CuInCl₄ (copper indium chloride) in P2/m / PBE+D3(BJ) / mean distance from the Cl site to its 3 nearest neighbours 2.553 Å